According to SOGGA, a neutral O interstitial in Lu2O2Se [P63/mmc] (30-atom cell, from the pure elements) (remark: doubtful: it includes the strain energy of another functional's geometry) has a formation energy of -0.5 eV.
According to DFT-r2SCAN, a neutral missing S atom (site 1 of 2) in monoclinic Zn₅S₂SeTe₂ [Cm] (supercell size: 30 atoms, reference: pure elements) has a formation energy of 3.9 eV.
At the DFT-r2SCAN level, Si substituting for Ge in TiRuGe [Pnma] (1 in 8) shows a lattice constant a of 6.111 Å, a lattice constant b of 4.016 Å, a lattice constant c of 7.341 Å, a mean distance from the doped site to its 9 nearest neighbours of 2.553 Å and a change in volume per atom of -0.507 %.
According to EAM (force field), orthorhombic Ag-Cu compound Ag₇Cu [Cmmm] has a lowest optical phonon at the zone centre (negative if imaginary) of 64.95 cm⁻¹.
According to HSE12, the (1 0 0) surface plane of orthorhombic barium germanate [P2₁2₁2₁] (4.6 Å thick film) has a calculated smallest direct gap of 5.949 eV.
According to DFT-r2SCAN, a neutral H interstitial in triclinic AuAsTe [P1̄] (supercell size: 30 atoms, reference: pure elements) (remark: doubtful: it includes the strain energy of another functional's geometry) has a formation energy of 0.5 eV.
According to DFT-PBEsol, the (1 0 0) surface plane of tetragonal Pt-Ga-Sn compound Pt₇Ga₂Sn [I4/mmm] (4.0 Å thick film) has a work function of 5.1 eV.
At the DFT-r2SCAN level, a neutral Si vacancy (next to 2 Ge and 2 Si) in SnGe2Si5 [Pmm2] (32-atom cell) shows a mean outward shift of the defect site's first shell of neighbours of -0.084 Å and a largest shift of a host atom of 0.155 Å.
At the DFT-PBEsol level, a neutral missing Ag atom (next to 9 Ag and 3 In) in rhombohedral Au-Ag-In compound Au₂Ag₂In [R3m] (35-atom supercell) (remark: doubtful) shows a density of states within about 0.4 eV of the Fermi level of 0.329 states/eV per atom.
At the DFT-HSE06 level, a neutral Zr-on-Cu antisite defect in orthorhombic Sc₂ZrNiCu₂Al₃ [Amm2] (36-atom supercell) shows a density of states within about 0.4 eV of the Fermi level of 0.525 states/eV per atom.
According to SevenNet-0 (machine-learned potential), a neutral Pt vacancy (next to 4 In and 8 Pt) in WPt6In [P4/mmm] (32-atom cell, from the pure elements) has a formation energy of 0.9 eV.
According to mBEEF, monoclinic zirconium monogermanide [C2/c] has a calculated band gap of 0.0 eV. As measured, ZrGe (Pnma) has a band gap of 0 eV (metallic, no gap).